Computed values

DD-r2SCAN predicts that C on Al's site next to a vacancy of Al in α-Al2O3 [R-3c] (in its lowest form at each charge) (remark: the spin is unsure; the supercell may bias an open shell's anisotropy; not checked against measurements) has a P_min (q = 0), lowest principal value of the elastic dipole tensor P_ij (P > 0 for expansion) of 0.8 eV, an intermediate principal elastic dipole component, charge 0 (sign convention: positive = expansive) of 4.2 eV and a largest principal value of the elastic dipole tensor in charge state 0 (positive for lattice expansion) of 19.1 eV.
binary-encounter-Bethe (BEB) theory on G0W0 levels//ωB97X-D3(BJ) predicts that gaseous AlH2Me (name: dihydrido(methyl)aluminium) (remark: not checked against measurements) has a total cross section for ionization by electron impact at 100 eV of 6.90 Å², a total cross section for ionization by electron impact at 200 eV of 5.14 Å², a total cross section for ionization by electron impact at 500 eV of 2.87 Å² and a total cross section for ionization by electron impact at 1000 eV of 1.70 Å².
r2SCAN meta-GGA predicts that the (110) face of SrO [Fm-3m] (slab with a stepped cut, 16.4 Å thick, in-plane periodicity 5.16 Å by 7.30 Å) (remark: may be a surface state) has an E_vac − E_HOMO of 3.80 eV.
r2SCAN on r2SCAN+rVV10 geometries predicts that a free-standing (111) film of 6 cation layers cut from polar orthorhombic (Pca21) Hf0.5Zr0.5O2 (polar axis c, Hf and Zr in alternate planes, 1×2 cell, with 2 × (OH⁻ added on the positive face and H⁺ added on the negative face), doped with 2 Y for Hf and 1 O vacancy per 91 Å² cell, dopants in the outermost cation layer at the polarization's positive face) (remark: not checked against measurements; includes a lasting rearrangement of the host; sensitive to the arrangement of H) has a change in vacuum-level discontinuity on dopant incorporation (surface with positive polarization charge minus surface with negative polarization charge) of -0.23 eV.
ωB97X-D3(BJ) gives the product complex of the gas-phase protolysis Ni(CH2CHCH2)Cp + PH3 → Ni(PH2)Cp + CH3CHCH2 (singlet) an entropy with respect to the infinitely separated reactants (298 K, 1 bar) of -145.9 J/(mol K) and a Hirshfeld fragment charge (first reactant) of 0.09 e.
r2SCAN meta-GGA gives an O atom (bonded to 3 In and 1 Zn; 3.28 Å from the defect) at an O vacancy holding two H (charge 0; as two H on metals; the missing O was bonded to 4 Zn; nearest metals Zn at 1.7 Å, Zn at 2.0 Å, Zn at 2.5 Å, Zn at 3.1 Å and Zn at 3.4 Å) in amorphous In-Zn oxide (In:Zn = 1:3) (remark: not checked against measurements; a learned potential made the glass; includes a lasting rearrangement of the glass; with the core hole its sign may differ) an initial-state chemical shift of the O 1s binding energy from its mean in the defect-free film of 0.20 eV and an O 1s binding energy shift without final-state effects, relative to the same atom in the absence of the defect of 0.05 eV.
HISS gives an Al-substituted Ge dangling-bond site (two Ge and one O back-bonds) near the GeO2/Ge(001) interface (0.8 Å deep in Ge, measured from interface 1) (remark: one site in one model; the defect moves or rebonds away from this site; the same calculation in HSE06 missed its lab check) a -1/-2 trap level above the germanium valence band edge of 0.19 eV.
r2SCAN meta-GGA predicts that the hydrogen interstitial (H_i) in zincblende ZnS [F-43m] (net spin moment: 1 μB for charge 0, 0 μB for charge -1) (remark: one charge is never the lowest (negative U); this method missed its lab check) has a (1−/0) defect level above the top of the valence band of 1.24 eV and a (1−/0) defect level below the bottom of the conduction band of 1.47 eV.
r2SCAN molecular dynamics gives one impact of a neutral 50 eV Ar atom on hydroxylated monoclinic HfO2(-111), with 2.3 terminal OH, 2.3 bridging OH and 2.3 H2O per nm² (perpendicular impact on a slab at 0 K, lateral offsets of 1.16 Å from H lying 0.2 Å above the uppermost host atom and 1.18 Å from O lying 0.3 Å below it, depth positive below that atom) (remark: one trajectory, not a mean) a projectile depth d(t = 28 fs) of 0.83 Å, a projectile depth d(t = 34.3 fs) of 1.45 Å, a projectile depth d(t = 43.5 fs) of 1.94 Å, a projectile depth d(t = 68.4 fs) of 1.41 Å, a projectile depth d(t = 108.6 fs) of -0.61 Å and a projectile depth d(t = 137.6 fs) of -2.15 Å.
r2SCAN meta-GGA gives aluminum incorporated on the magnesium sublattice paired with the hydrogen interstitial (Al_Mg–H_i) in periclase (MgO) (charge 0, Cs symmetry, local vibrational mode: the 3rd highest of 4) a fraction of the mode's kinetic energy localized on the defect's H atom of 0.95, a fractional contribution to the kinetic energy of the mode from one oxygen atom located 1.79 Å from the defect aluminum of 0.03 and a vibration angle of the defect's H atom from a ⟨111⟩ direction of 11 deg.
r2SCAN meta-GGA predicts that an In atom (bonded to 5 O; 2.75 Å from the defect) at interstitial H (charge +1; as a hydroxyl; nearest metals Zn at 2.3 Å, Zn at 2.5 Å, In at 2.6 Å, In at 2.8 Å and In at 2.8 Å) in amorphous In-Ga-Zn-O (In:Ga:Zn = 3:1:1) (remark: not checked against measurements; a learned potential made the glass; includes a lasting rearrangement of the glass; without the cell's charged background, about 0.2 eV higher per unit of positive charge; with the core hole its sign may differ) has an initial-state chemical shift of the In 1s binding energy from its mean in the defect-free film of -0.03 eV and an In 1s binding energy shift without final-state effects, relative to the same atom in the absence of the defect of -0.33 eV.
rev-vdW-DF2//r2SCAN+rVV10 gives the etch step (*O)SiF3 + NF3(g) → *ONF2 + SiF4(g) (NF3 breaking the last Si-O back bond; once the site has reacted with 1 HF) on SiO2 (amorphous, F coverage 4.1 nm⁻²) (at the silicon atom originally bound to fluorine at 1.56, 1.57 and 1.57 Å and to oxygen at 1.61 Å, with the 1.61 Å bond being cleaved, 1.45 nm² slab model) (remark: r2SCAN+rVV10 missed its lab check on barriers; a lower path may exist; one patch of a glass that a learned potential made; one site of one small amorphous model; the surface is metastable, as it has a lower form) an intrinsic activation barrier (referenced to the adsorbed reactants) of 1.81 eV, a TS energy relative to isolated reactants of 1.67 eV, an E(TS) − E(adsorbed products) of 2.09 eV and an overall barrier height (greatest energy of any state above any preceding one, desorption steps included) of 1.81 eV.